First-principles data

Task: estimate the B3LYP-D4/C-PCM with 12 explicit outer waters result for the aqueous [Hf(C6H4O2)(OH)(H2O)4]⁺ ion (pentagonal bipyramidal, singlet, ligand bound by 2 phenolic O; ligand, in any protonation state: catecholate).
Answer: d_mean(Hf–O_phenolic) 2.125 angstrom, mean Hf–O(hydroxo) distance 2.052 angstrom, d_avg(Hf–OH₂) 2.251 angstrom, number of H-bonds donated by the solute to the outer waters 8 and number of H-bonds accepted from outer-shell waters 6

Q: What does r²SCAN with HSE06 band edges give for a Zr-on-Ga substitution in ordered Ga0.875Al0.125As (F-43m) (ordered alloy, 24g, 4 As first neighbours averaging 2.46 Å, optimal growth conditions for this defect, elemental-referenced chemical potentials -2.46 eV for Zr and -0.69 eV for Ga) (remark: not checked against measurements)?
A: The formation energy E_f of the defect with charge +1 for a Fermi level at the top of the valence band is 1.51 eV, the formation energy E_f of the defect with charge 0 for a Fermi level at the top of the valence band is 2.61 eV, the formation energy E_f of the defect with charge -1 for a Fermi level at the top of the valence band is 4.29 eV and the formation energy ΔEf with the Fermi level at the center of the bandgap is 2.25 eV.

Task: estimate the HSE06 result for a Zr-on-Y substitution adjacent to a F-on-O substitution in cubic yttrium sesquioxide (net charge +1, electron spin 1/2, host Y site with 6 bonds to O averaging 2.28 Å, symmetry close to C1).
Answer: total spin population on the F atoms 0.02 electrons, total spin population on the O atoms 0.32 electrons, total spin population on the Y atoms 0.19 electrons and total spin population on the Zr atoms 0.47 electrons

Q: What does r2SCAN give for an O atom (bonded to 3 In and 1 Ga; 3.62 Å from the defect) at interstitial H (charge +1; as a hydroxyl; nearest metals Ga at 2.3 Å, In at 2.7 Å, In at 2.7 Å, In at 2.9 Å and In at 2.9 Å) in a-In–Ga–Zn–O with cation ratio In:Ga:Zn = 3:1:2 (remark: such values missed their lab check; a learned potential made the glass; includes a lasting rearrangement of the glass)?
A: The ¹⁷O quadrupole coupling constant (C_Q) is 1.66 MHz and the EFG tensor asymmetry is 0.70.

Task: estimate the ωB97X-D3(BJ) result for the gas-phase ligand exchange Pt(MeCp)(CH3)3 + SiH(CH3)3 → PtH(MeCp)(CH3)2 + Si(CH3)4.
Answer: distance between the newly bonded Pt and H atoms in the first product 1.54 angstrom, MBO(Pt–H) for the new bond in the first product 0.87, Hirshfeld charge of Pt in the first product 0.41 e, r_Si–C (new bond in product 2) 1.88 angstrom, Mayer bond order of the new Si-C bond in the second product 1.12 and Hirshfeld partial charge q(Si) in the second product 0.39 e

Q: What does rev-vdW-DF2 give for the band of the rock of SiH3 bonded to Si (mixed with the motion of the slab's own bonds; 4 modes per cell) at the reacting site after the step Si2H6(g) → SiH3* + SiH3* (at two neighbouring top atoms (bare Si and bare Si)) on otherwise hydrogen-terminated Si(111) surface (cell covering 1.2 square nanometres) (remark: not checked against measurements; the product may have lower forms)?
A: The integrated IR absorption intensity per cell, polarised along the surface normal is 0.0 km/mol.

Task: estimate the HSE06 result for interstitial O near the interface of amorphous Al2O3 on amorphous InGaZnO4 (6.0 Å into the amorphous InGaZnO4 from interface 2, bonded to 2 O at charge +2, bonded to 1 Ga + 3 In + 1 Zn at charge -2, Fermi level at the VBM of amorphous InGaZnO4, against O2 molecules) (remark: one site in one model; not converged with the cell's size; not checked against measurements).
Answer: formation energy (q = +1) 0.06 eV

Task: estimate the r²SCAN+rVV10 result for tetragonal (P42/nmc) ZrO2 with Sr on 6.25% of the cation sites and Ta on 12.5% of the cation sites (stress-free, one quasi-random Zr26Ta4Sr2O64 cell) (remark: not checked against measurements; the tetragonal cell is distorted, and is tetragonal only on average; the atoms moved further after the cell was relaxed, which leaves some stress).
Answer: shortest edge length of the pseudo-cubic unit cell 5.096 angstrom, intermediate pseudocubic lattice parameter 5.114 angstrom and longest pseudocubic lattice parameter 5.303 angstrom